At the PBEsol level, a neutral Sn-on-Se antisite (Sn_Se) (site 7 of 8) in a sheet of Zr₂TaSnSe₈ (36-atom simulation cell) (remark: doubtful) shows a work function φ of 4.95 eV.

According to HSE12s, a neutral Te vacancy (next to 2 Cd and 2 Mg) in Mg3Cd3Se4Te2 (P1) (24-atom cell) has a computed widest band gap in the vicinity of the Fermi level of 1.616 eV and a computed HOMO-LUMO gap of 1.616 eV.

According to HSE06, neutral C in an interstitial position (Cᵢ) in Ta₃As (P1, triclinic) (32-atom simulation cell) has a density of electronic states g(E) within roughly 0.4 eV on either side of the Fermi level of 0.414 states/eV per atom.

At the PBEsol level, Ir₂Pt(100) surface (I4/mmm, tetragonal) (d_slab = 9.6 Å) shows a surface energy of 2.96 J m⁻².

According to HSE06, Zr₃FeAl₃Si₂(10-10) surface (P-62m, hexagonal) (d_slab = 5.7 Å) has a work function φ of 3.64 eV.

According to PBEsol, a neutral Au-on-Nb antisite (Au_Nb) (site 2 of 3) in Nb₇Au (P4/mmm, tetragonal) (32-atom simulation cell) has a density of electronic states g(E) within roughly 0.4 eV on either side of the Fermi level of 0.928 states/eV per atom.

According to PBEsol, a neutral Y vacancy (16-fold site) in Y3RhSi3 (P-1) (28-atom cell, from the pure elements) has a defect formation enthalpy ΔHf of 3.87 eV.

According to r2SCAN+D3(BJ)-ATM, an Au atom occupying a Zn lattice site (Au_Zn) (12-fold site) in Zr₃Zn₃N (Fd-3m, cubic) (site fraction 1/12) has an energy of substitution of -0.47 eV.

According to OFR2, an Au atom occupying a Zn lattice site (Au_Zn) (next to 4 Ca and 4 Sr) in SrCa₃Zn₂ (P4mm, tetragonal) (site fraction 1/8) has a density of electronic states g(E) within roughly 0.4 eV on either side of the Fermi level of 0.830 states/eV per atom.

At the PET-OMAD-S (machine-learned potential) level, Zr₅CN₄ (Immm, orthorhombic) shows an E_f of -1.79 eV per atom.

At the LDA level, RhPt₂Ga₂(0001) surface (P-3m1, trigonal) (d_slab = 10.4 Å) (remark: doubtful) shows a density of electronic states g(E) within roughly 0.2 eV on either side of the Fermi level of 0.423 states/eV per atom.

At the r2SCAN+rVV10 level, a Pt atom occupying a Rh lattice site (Pt_Rh) in Rh₂PdSb (I4/mmm, tetragonal) (site fraction 1/16) shows an energy of substitution of 0.04 eV.

At the PBEsol level, the (11-20) surface of SrIrNiZn (R3m) (4.2 Å film) shows a surface energy of 1.37 J m⁻².

At the SevenNet-0 (machine-learned potential) level, the neutral Zr vacancy (V_Zr) in Zr₂Cr₃Si (P6₃/mmc, hexagonal) (36-atom simulation cell, with respect to the elemental phases) shows a defect formation enthalpy ΔHf of 3.08 eV.

At the LDA level, a (10-10) film of NiGe (about 10 Å thick, with Ru for the outermost Ni) shows a density of electronic states g(E) within roughly 0.2 eV on either side of the Fermi level of 0.703 states/eV per atom.

At the HSE06 level, Rb₂CaCl₂I₂ (I4/mmm, tetragonal) shows a computed minimum direct band gap of 5.151 eV and a directional harmonic mean hole mass ⟨1/mh*⟩⁻¹ of 1.374 m₀.

At the PBEsol level, Mn₂ZnO₆ (P-31m, trigonal) shows a unit cell dimension a of 4.784 angstrom, a lattice parameter c of 4.310 angstrom, a volumetric mass density of 5.272 g/cm³, an average nearest-neighbour interatomic distance of 1.862 angstrom and a separation of the closest pair of atoms of 1.836 angstrom.

According to HSE06, ScMoO2 (R-3m) (remark: doubtful: it includes the strain energy of another functional's geometry) has an E_f of -2.11 eV per atom.

According to LDA, the (11-20) surface of NbIrCo (P63/mmc) (8.4 Å film) has a density of electronic states g(E) within roughly 0.2 eV on either side of the Fermi level of 0.906 states/eV per atom.

At the vdW-DF-C09 level, Mg₂TaN₃ (C2/c, monoclinic) shows a directional harmonic mean hole mass ⟨1/mh*⟩⁻¹ of 0.591 m₀.

According to r2SCAN, the neutral Zr vacancy (V_Zr) (site 1 of 3) in Zr₅TaZn₄ (P4/mmm, tetragonal) (40-atom simulation cell, with respect to the elemental phases) has a defect formation enthalpy ΔHf of 2.32 eV.

At the HSE06 level, Gd₂Ge₂O₇ (gadolinium digermanate) (P1, triclinic) shows a computed widest band gap in the vicinity of the Fermi level of 5.451 eV, a computed HOMO-LUMO gap of 5.451 eV and a largest single-site spin moment (m_max) of 6.941 μB.

According to LDA, a Fe atom occupying a vanadium lattice site (Fe_V) (site 3 of 5) in V₁₁Ru (C2/m, monoclinic) (site fraction 1/22) has a density of electronic states g(E) within roughly 0.4 eV on either side of the Fermi level of 1.173 states/eV per atom.

At the optPBE-vdW level, a 2D sheet of TeSe₂ (R-3m, rhombohedral) (layer count 2) (remark: doubtful: the reference from which the result counts may be unsound) shows an E_vac − E_VBM of 5.85 eV.